Simulation summary

According to r2SCAN shifted to the HSE06 gap, Bi2 Cl1 Ho1 O4 in P4/mmm (remark: 4f levels left out) has a computed absorption threshold measured from the band-gap energy of 0.49 eV, a lowest photon energy with direct absorption coefficient α<sub>dir</sub> ≥ 10 μm⁻¹ of 4.63 eV, a direct absorption coefficient at 589 nm of 0.00 per μm and a η<sub>max</sub> of an ideal 0.5 μm thick solar cell (direct transitions only) of 4.4 %.